DFT results

When a neutral Hf vacancy (next to 4 Se and 2 Te) in a sheet of HfSeTe (27-atom cell, from the pure elements) is calculated with r²SCAN, the formation energy E_f is 5.57 eV. We ran r²SCAN on a neutral Al interstitial (Al_i) in Sc3In3Al2N8 in P3m1 (32-site supercell, all Δμ = 0 relative to the elemental phases) and found that its formation energy E_f is 4.43 eV. When a neutral As vacancy in Fr2GeAs2 in C2/c (30-atom cell, from the pure elements) is calculated with PBEsol, the formation energy E_f is 1.41 eV. We ran HSE06 on a neutral Sc antisite on the La site (ScLa) in LaScAl2 in Fm-3m (64-site supercell, all Δμ = 0 relative to the elemental phases) (remark: doubtful: it includes the strain energy of another functional's geometry) and found that its formation energy E_f is 0.15 eV. We ran r²SCAN on a neutral Ti-on-Al antisite (site 1 of 3) in TiCu2Al3 in Pm (24-atom cell, from the pure elements) and found that its formation energy E_f is 0.28 eV. When a neutral Rh antisite on the Mg site (RhMg) (12-fold site) in Mg2ZrRh in C2/m (32-site supercell, all Δμ = 0 relative to the elemental phases) is calculated with PBEsol, the formation energy E_f is -0.36 eV. We ran r²SCAN+rVV10 on a neutral Pd vacancy (site 4 of 5) in ScVPd14 in P4/mmm (32-atom cell, from the pure elements) (remark: doubtful: it includes the strain energy of another functional's geometry) and found that its formation energy E_f is 1.64 eV. We ran r²SCAN on a neutral Ta vacancy (VTa) (site 1 of 2) in HfTa2TiO8 in Cm (36-site supercell, all Δμ = 0 relative to the elemental phases) and found that its formation energy E_f is 1.06 eV. We ran rVV10 on a neutral Te vacancy (VTe) (site 8 of 8) in Ti2Pd3Te8Se2 in P3m1 (45-site supercell, all Δμ = 0 relative to the elemental phases) and found that its formation energy E_f is 1.47 eV. When a neutral Al vacancy (VAl) (site 7 of 7) in Al7P6As in R3m (56-site supercell, all Δμ = 0 relative to the elemental phases) is calculated with PBEsol+D3(BJ) (remark: doubtful: it includes the strain energy of another functional's geometry), the formation energy E_f is 5.02 eV. We ran r²SCAN on a neutral Zn antisite on the Si site (ZnSi) in IrRhZnSi in F-43m (64-site supercell, all Δμ = 0 relative to the elemental phases) and found that its formation energy E_f is -0.52 eV. We ran HSE06 on a neutral Y vacancy (next to 1 Ge, 2 P and 3 Te) in Y8GeP3Te4 in R-3m (32-atom cell, from the pure elements) (remark: doubtful: it includes the strain energy of another functional's geometry) and found that its formation energy E_f is 3.44 eV.